Computed values

When a V_O–Cl complex near the a-SiO2/β-Ga2O3(-201) interface (1.0 Å from interface 1 on the β-Ga2O3 side) is calculated with TASK (remark: one site in one model; the same calculation in HSE06 missed its lab check), the transition level above valence band of β-Ga2O3 (+1/0) is 3.52 eV.

When interstitial O near the interface of non-crystalline Al2O3 on β-Ga2O3(-201) (4.2 Å into the β-Ga2O3 from interface 1, bonded to 2 O at charge +2, bonded to 3 Ga at charge -2) is calculated with HISS (remark: one site in one model; its depth differs with its charge; the same calculation in HSE06 missed its lab check), the transition level above valence band of β-Ga2O3 (+2/+1) is 1.23 eV and the transition level above valence band of β-Ga2O3 (+1/0) is 1.99 eV.